Simulation summary

Task: estimate the r2SCAN result for an As<sub>2</sub>B<sub>3</sub>Sb(11-20) slab (P3m1) (thickness t = 3.5 Å).
Answer: electron affinity (EA) 4.06 eV

Task: estimate the PBEsol result for KRb2Au3Sb2 (R-3m).
Answer: speed of sound (shear waves, polycrystal) 1.033 km s⁻¹ and elastic-constant Debye temperature T<sub>D</sub> 109.2 K